Calculated properties

Sr2CaSi2N2 (space group #11), (011)-oriented surface by r2SCAN → work function 2.4 eV
Li3Ir2In3 (space group #160) by r²SCAN, for the best-conducting or the mean polarisation (remark: above a zero of ε1 at 5.00 eV that is too damped to count) → energy of the lowest plasmon for the best-conducting or the mean polarisation 12.63 eV
chalcopyrite BeSiAs2 by r2SCAN → density 4.10 g/cm³, energy above competing phases -118 meV/atom, cohesive energy 3.85 eV/atom
Ag2SnSe2S (space group #36) by HSE06+D3 → net moment 0.0 μB per atom
PbSnSe2 (space group #166) by r²SCAN+rVV10 → energy of formation -0.5 eV per atom
Sr5Ta2O10 (space group #36) by r²SCANh → calculated least direct gap 4.55 eV, calculated band gap with spin-orbit coupling 4.50 eV, density 6.10 g/cm³, energy above competing phases 57 meV/atom
Ba3Ti3O6(BO3)2 (space group #157) by r2SCAN → energy of formation -3.2 eV per atom
BaV3O8 (space group #11) by Boltzmann equation in r²SCAN (remark: without scattering by spins) → ratio of the best direction's lattice thermal conductivity to the worst's at 300 K by the Boltzmann equation in r2SCAN 2.34, lattice thermal conductivity in its worst direction at 300 K by the Boltzmann equation in r2SCAN 0.90 W/(m K), mean lattice thermal conductivity in r2SCAN at 300 K 1.43 W/(m K)
Zn3Zr2O7 (space group #36) by an optimally tuned hybrid with spin-orbit coupling → calculated band gap 5.1 eV
Na2MgTl (space group #216) by r²SCAN, from the optical spectrum → plasma energy of the free electrons 4.86 eV
HgCd2Te3 (space group Cc) by r²SCAN+rVV10 → net moment 0.0 μB per atom
Sr2PtGa (space group Amm2) by rev-vdW-DF2 → energy of formation -0.7 eV per atom
Lu2WO6 (space group P42/mnm) by HSE06 → net moment 0.0 μB per atom
Ca6AlCr3Si6O24 (space group #15) by Boltzmann equation in r²SCAN+U → share of the lattice thermal conductivity that is tunnelling between modes at 300 K by the Boltzmann equation in r2SCAN+U 10.99 %, mean width of the phonons, as a share of their frequency, in r2SCAN+U at 300 K 0.9 %
Sr4GaSi3 (space group Pmm2) by anisotropic Eliashberg theory in r²SCAN → superconducting temperature by anisotropic Eliashberg theory in r2SCAN, with any correction for spin-orbit coupling 0.0 K
ScNbSi (space group Pnma) by r2SCAN (remark: the magnetic order is undecided) → net moment 0.2 μB per atom